First-principles data

TM run on GaCa2GeAs (P2_1/m), (010) surface plane, 4.1 Å thick finished: valence band maximum below the vacuum level = 2.9 eV
HSE12s run on TiCoPtAl (I-4m2), Ta substituting for Ti, 1 in 8 (remark: doubtful: the average over energy may be far from the value at the Fermi level itself, and can even change the other way) finished: D(E) averaged from about 0.4 eV below to about 0.4 eV above E_F = 0.191 states/eV per atom
r²SCAN run on AlNiSc (P-62m), (10-10) surface plane, 11.8 Å thick finished: average nearest-neighbour interatomic distance = 2.529 Å, z_max − z_min of the slab's atomic positions = 10.37 Å, min. internuclear distance = 2.417 Å
MS0 run on stannite CdCu2GeSe4, ruthenium-for-germanium substitution (RuGe), 1 in every 4 substituted finished: net μ_spin per cell = 0.001 Bohr magnetons, largest local spin magnetic moment μ_spin = 0.000 Bohr magnetons